Formula & Case & Method & Remark & Vertical photoionization energy (hole release from charge +2) [eV] \\
\hline
anatase (TiO2) & substitutional Cu on the Ti site (CuTi), net magnetization 5 μB (q = +2), 4 μB (q = +1) & DFT-r2SCAN & the same atoms are lower as another defect; the host also self-traps holes; such energies were too low in their lab check & 0.90 \\